r²SCAN gives AgKSO4 in No. 173 an electron DOS effective mass of 0.60 m_e, a conduction band effective density of states N_c at 300 K of 1.2e+19 cm⁻³, an energy distance from the lowest conduction band to the next of 0.92 eV, a hole eff. mass of 3.0 m_e, a m*_DOS,h of 13 m_e and a hole effective density of states (Nv) at 300 K of 1.2e+21 cm⁻³.

r²SCAN predicts that Li2BF5 in No. 141 has an electron DOS effective mass of 0.71 m_e, a conduction band effective density of states N_c at 300 K of 1.5e+19 cm⁻³, an energy distance from the lowest conduction band to the next of 2.87 eV, a hole eff. mass of 30 m_e, a m*_DOS,h of 35 m_e and a hole effective density of states (Nv) at 300 K of 5.3e+21 cm⁻³.

r2SCAN+rVV10 gives Ba2MgAsP in Cmc21 an electron DOS effective mass of 0.54 m_e, a conduction band effective density of states N_c at 300 K of 1e+19 cm⁻³, an energy distance from the lowest conduction band to the next of 0.58 eV, a hole eff. mass of 0.70 m_e, a m*_DOS,h of 0.78 m_e and a hole effective density of states (Nv) at 300 K of 1.7e+19 cm⁻³.

r²SCAN gives Na3TlTe2O6 in No. 147 an electron DOS effective mass of 3.6 m_e, a conduction band effective density of states N_c at 300 K of 1.7e+20 cm⁻³, an energy distance from the lowest conduction band to the next of 0.85 eV, a hole eff. mass of 3.0 m_e, a m*_DOS,h of 4.0 m_e and a hole effective density of states (Nv) at 300 K of 2e+20 cm⁻³.

r2SCAN+rVV10 gives AgBr4Cl in No. 2 an electron DOS effective mass of 4.3 m_e, a conduction band effective density of states N_c at 300 K of 2.2e+20 cm⁻³, an energy distance from the lowest conduction band to the next of 0.00 eV, a hole eff. mass of 2.1 m_e, a m*_DOS,h of 5.6 m_e and a hole effective density of states (Nv) at 300 K of 3.3e+20 cm⁻³.

r2SCAN+U predicts that HfNiF6 in No. 148 has an electron DOS effective mass of 37 m_e, a conduction band effective density of states N_c at 300 K of 5.6e+21 cm⁻³, a ΔE to next CB (same spin) of 0.01 eV, a hole eff. mass of 19 m_e, a m*_DOS,h of 23 m_e and a hole effective density of states (Nv) at 300 K of 2.7e+21 cm⁻³.

r²SCAN predicts that Sr2PtTeO6 in C2/m has an electron DOS effective mass of 4.6 m_e, a conduction band effective density of states N_c at 300 K of 2.5e+20 cm⁻³, an energy distance from the lowest conduction band to the next of 1.49 eV, a hole eff. mass of 3.1 m_e, a m*_DOS,h of 6.9 m_e and a hole effective density of states (Nv) at 300 K of 4.6e+20 cm⁻³.

r²SCAN predicts that OsFr2F6 in No. 164 has an electron DOS effective mass of 27 m_e, a conduction band effective density of states N_c at 300 K of 3.5e+21 cm⁻³, a ΔE to next CB (same spin) of 0.04 eV, a hole eff. mass of 48 m_e, a m*_DOS,h of 22 m_e and a hole effective density of states (Nv) at 300 K of 2.6e+21 cm⁻³.

r²SCAN predicts that K2Ir(NH3)Cl5 in Pnma has an electron DOS effective mass of 1.0 m_e, a conduction band effective density of states N_c at 300 K of 2.7e+19 cm⁻³, an energy distance from the lowest conduction band to the next of 0.00 eV, a hole eff. mass of 3.6 m_e, a m*_DOS,h of 7.6 m_e and a hole effective density of states (Nv) at 300 K of 5.3e+20 cm⁻³.

r2SCAN+rVV10 gives Ba4P2S in Fd-3m an electron DOS effective mass of 0.49 m_e, a conduction band effective density of states N_c at 300 K of 8.5e+18 cm⁻³, an energy distance from the lowest conduction band to the next of 0.45 eV, a hole eff. mass of 5.4 m_e, a m*_DOS,h of 7.4 m_e and a hole effective density of states (Nv) at 300 K of 5e+20 cm⁻³.

r2SCAN+rVV10 predicts that C13H14N2O3 in No. 2 has an electron DOS effective mass of 6.6 m_e, a conduction band effective density of states N_c at 300 K of 4.3e+20 cm⁻³, an energy distance from the lowest conduction band to the next of 0.05 eV, a hole eff. mass of 3.0 m_e, a m*_DOS,h of 5.8 m_e and a hole effective density of states (Nv) at 300 K of 3.5e+20 cm⁻³.

r²SCAN gives Pa2CdO6 in No. 71 an electron DOS effective mass of 3.8 m_e, a conduction band effective density of states N_c at 300 K of 1.9e+20 cm⁻³, an energy distance from the lowest conduction band to the next of 0.10 eV, a hole eff. mass of 1.2 m_e, a m*_DOS,h of 1.4 m_e and a hole effective density of states (Nv) at 300 K of 4.1e+19 cm⁻³.

r2SCAN+rVV10 predicts that C30H28N2O4 in No. 2 has an electron DOS effective mass of 9.2 m_e, a conduction band effective density of states N_c at 300 K of 7e+20 cm⁻³, an energy distance from the lowest conduction band to the next of 0.00 eV, a hole eff. mass of 9.2 m_e, a m*_DOS,h of 8.6 m_e and a hole effective density of states (Nv) at 300 K of 6.4e+20 cm⁻³.

r²SCAN gives Ca4MgAl2Si3O14 in P1 an electron DOS effective mass of 0.48 m_e, a conduction band effective density of states N_c at 300 K of 8.5e+18 cm⁻³, an energy distance from the lowest conduction band to the next of 1.52 eV, a hole eff. mass of 5.5 m_e, a m*_DOS,h of 9.2 m_e and a hole effective density of states (Nv) at 300 K of 7e+20 cm⁻³.

r²SCAN gives HgCrIO6 in P312 an electron DOS effective mass of 0.43 m_e, a conduction band effective density of states N_c at 300 K of 7e+18 cm⁻³, a ΔE to next CB (same spin) of 1.81 eV, a hole eff. mass of 5.7 m_e, a m*_DOS,h of 5.0 m_e and a hole effective density of states (Nv) at 300 K of 2.8e+20 cm⁻³.

r²SCAN gives Na2AgPdF6 in P1 an electron DOS effective mass of 2.8 m_e, a conduction band effective density of states N_c at 300 K of 1.2e+20 cm⁻³, a ΔE to next CB (same spin) of 3.41 eV, an energy of the opposite-spin conduction band minimum above the CBM of 0.44 eV, a hole eff. mass of 1.8 m_e and a m*_DOS,h of 1.4 m_e.

r2SCAN+rVV10 predicts that BiKGeS3 in No. 11 has an electron DOS effective mass of 1.0 m_e, a conduction band effective density of states N_c at 300 K of 2.5e+19 cm⁻³, an energy distance from the lowest conduction band to the next of 0.24 eV, a hole eff. mass of 0.91 m_e, a m*_DOS,h of 3.1 m_e and a hole effective density of states (Nv) at 300 K of 1.4e+20 cm⁻³.

r2SCAN+U gives MnZn2SiO6 in No. 4 an electron DOS effective mass of 5.7 m_e, a conduction band effective density of states N_c at 300 K of 3.4e+20 cm⁻³, a ΔE to next CB (same spin) of 0.00 eV, an energy of the opposite-spin conduction band minimum above the CBM of 1.46 eV, a hole eff. mass of 7.8 m_e and a m*_DOS,h of 7.1 m_e.

r2SCAN+rVV10 gives Cd2Cs3GeCl9 in No. 164 an electron DOS effective mass of 0.31 m_e, a conduction band effective density of states N_c at 300 K of 4.4e+18 cm⁻³, an energy distance from the lowest conduction band to the next of 1.83 eV, a hole eff. mass of 0.77 m_e, a m*_DOS,h of 1.2 m_e and a hole effective density of states (Nv) at 300 K of 3.3e+19 cm⁻³.

r²SCAN predicts that NpSr2O4 in No. 55 has an electron DOS effective mass of 7.1 m_e, a conduction band effective density of states N_c at 300 K of 4.7e+20 cm⁻³, a ΔE to next CB (same spin) of 0.00 eV, an energy of the opposite-spin conduction band minimum above the CBM of 0.56 eV, a hole eff. mass of 11 m_e and a m*_DOS,h of 6.6 m_e.

r2SCAN+U gives Rb2Ni(CO3)2 in R-3m an electron DOS effective mass of 7.5 m_e, a conduction band effective density of states N_c at 300 K of 5.2e+20 cm⁻³, a ΔE to next CB (same spin) of 0.18 eV, a hole eff. mass of 2.2 m_e, a m*_DOS,h of 3.6 m_e and a hole effective density of states (Nv) at 300 K of 1.7e+20 cm⁻³.

r2SCAN+rVV10 gives SnGd2I2 in No. 164 an electron DOS effective mass of 1.1 m_e, a conduction band effective density of states N_c at 300 K of 2.8e+19 cm⁻³, a ΔE to next CB (same spin) of 1.03 eV, a hole eff. mass of 0.92 m_e, a m*_DOS,h of 2.0 m_e and a hole effective density of states (Nv) at 300 K of 7.1e+19 cm⁻³.

r2SCAN+rVV10 gives CdLaCsS3 in No. 63 an electron DOS effective mass of 0.37 m_e, a conduction band effective density of states N_c at 300 K of 5.7e+18 cm⁻³, an energy distance from the lowest conduction band to the next of 0.32 eV, a hole eff. mass of 2.9 m_e, a m*_DOS,h of 8.3 m_e and a hole effective density of states (Nv) at 300 K of 6e+20 cm⁻³.

r2SCAN+U gives CeZr2MoO8 in Cmmm an electron DOS effective mass of 28 m_e, a conduction band effective density of states N_c at 300 K of 3.7e+21 cm⁻³, a ΔE to next CB (same spin) of 0.10 eV, a hole eff. mass of 9.4 m_e, a m*_DOS,h of 9.8 m_e and a hole effective density of states (Nv) at 300 K of 7.7e+20 cm⁻³.

r²SCAN gives Ag7CsS4 in No. 85 an electron DOS effective mass of 0.40 m_e, a conduction band effective density of states N_c at 300 K of 6.2e+18 cm⁻³, an energy distance from the lowest conduction band to the next of 0.52 eV, a hole eff. mass of 0.96 m_e, a m*_DOS,h of 2.6 m_e and a hole effective density of states (Nv) at 300 K of 1e+20 cm⁻³.

r²SCAN predicts that V3Ti2NaO12 in No. 167 has an electron DOS effective mass of 7.3 m_e, a conduction band effective density of states N_c at 300 K of 4.9e+20 cm⁻³, an energy distance from the lowest conduction band to the next of 0.00 eV, a hole eff. mass of 2.3 m_e, a m*_DOS,h of 2.5 m_e and a hole effective density of states (Nv) at 300 K of 9.7e+19 cm⁻³.

r2SCAN+rVV10 gives PuTb3Cs3S8 in No. 166 an electron DOS effective mass of 6.2 m_e, a conduction band effective density of states N_c at 300 K of 3.9e+20 cm⁻³, a ΔE to next CB (same spin) of 0.09 eV, an energy of the opposite-spin conduction band minimum above the CBM of 1.14 eV, a hole eff. mass of 1.9 m_e and a m*_DOS,h of 2.2 m_e.

r2SCAN+rVV10 predicts that SrRa2Se3 in No. 164 has an electron DOS effective mass of 1.0 m_e, a conduction band effective density of states N_c at 300 K of 2.6e+19 cm⁻³, an energy distance from the lowest conduction band to the next of 1.35 eV, a hole eff. mass of 0.99 m_e, a m*_DOS,h of 1.4 m_e and a hole effective density of states (Nv) at 300 K of 4.2e+19 cm⁻³.

r2SCAN+U gives K2CrCl5·H2O in No. 62 an electron DOS effective mass of 5.8 m_e, a conduction band effective density of states N_c at 300 K of 3.5e+20 cm⁻³, a ΔE to next CB (same spin) of 0.00 eV, a hole eff. mass of 6.4 m_e, a m*_DOS,h of 7.2 m_e and a hole effective density of states (Nv) at 300 K of 4.8e+20 cm⁻³.

r2SCAN+U gives Fe2Ca3Si3O12 garnet an electron DOS effective mass of 16 m_e, a conduction band effective density of states N_c at 300 K of 1.7e+21 cm⁻³, a ΔE to next CB (same spin) of 0.00 eV, a hole eff. mass of 10 m_e, a m*_DOS,h of 12 m_e and a hole effective density of states (Nv) at 300 K of 1.1e+21 cm⁻³.

r2SCAN+rVV10 predicts that C6H12BNO6 in No. 20 has an electron DOS effective mass of 8.0 m_e, a conduction band effective density of states N_c at 300 K of 5.7e+20 cm⁻³, an energy distance from the lowest conduction band to the next of 0.00 eV, a hole eff. mass of 9.1 m_e, a m*_DOS,h of 6.5 m_e and a hole effective density of states (Nv) at 300 K of 4.2e+20 cm⁻³.

r2SCAN+rVV10 gives C14H11NO in No. 4 an electron DOS effective mass of 4.7 m_e, a conduction band effective density of states N_c at 300 K of 2.6e+20 cm⁻³, an energy distance from the lowest conduction band to the next of 0.22 eV, a hole eff. mass of 3.2 m_e, a m*_DOS,h of 5.3 m_e and a hole effective density of states (Nv) at 300 K of 3.1e+20 cm⁻³.